Computed values

With HSE06 at r2SCAN's lattice, we obtain for the nitrogen–hydrogen complex (N_C–H_i) in carbon (Fd-3m) (C3v-symmetric defect, net charge +1) a H-N bond distance at the defect site of 1.071 Å.